Calculated properties

Task: estimate the r²SCAN result for P on Se's site next to a vacancy of Se in 2H-WSe2 in P63/mmc (2H polytype, at the measured lattice, charge -1) (remark: such values missed their lab check, which had only other elements).
Answer: initial-state W 4f binding-energy shift from the perfect crystal (one atom 1.9 Å from the defect's centre) -0.56 eV, initial-state Se 3d binding-energy shift from the perfect crystal (mean over 2 atoms 2.7 Å from the defect's centre) -0.40 eV, initial-state W 4f binding-energy shift from the perfect crystal (one atom 2.9 Å from the defect's centre) -0.35 eV, initial-state W 4f binding-energy shift from the perfect crystal (one atom 3.0 Å from the defect's centre) -0.57 eV, initial-state W 4f binding-energy shift from the perfect crystal (one atom 3.6 Å from the defect's centre) -0.33 eV and initial-state Se 3d binding-energy shift from the perfect crystal (one atom 3.7 Å from the defect's centre) -0.33 eV

Q: What does r²SCAN give for the vacancy–vacancy complex (VS–VS) in 2H-WS₂ in P6₃/mmc (2H stacking, cell parameters taken from experiment, defect charge 0) (remark: such values missed their lab check, which had only other elements)?
A: The initial-state W 4f binding-energy shift from the perfect crystal (mean over 3 atoms 1.6 Å from the defect's centre) is -0.03 eV, the initial-state S 2p binding-energy shift from the perfect crystal (mean over 12 atoms 3.4 Å from the defect's centre) is 0.10 eV and the initial-state S 2p binding-energy shift from the perfect crystal (one atom 4.9 Å from the defect's centre) is -0.01 eV.